DFT results

rhombohedral WC2 [No. 166] by r²SCAN+SOC → volume per atom 9.2 Å³ per atom
Na2GeMoN4 [I-4], -1.6% uniaxial strain along [001] by M06 → calculated direct band gap 3.995 eV
rhombohedral Mo2Si3C5 [No. 160], (0001) in-plane biaxial strain of +2%, no out-of-plane cell relaxation by PET-OMat-S (machine-learned potential) → lowest Γ-point phonon frequency excluding acoustic modes (imaginary reported as negative) 56.01 cm^-1
tetragonal AgCdAsS4 [No. 82], at the lattice parameters of AgZnAsS4 by evGW0@r²SCAN → calculated direct band gap 2.910 eV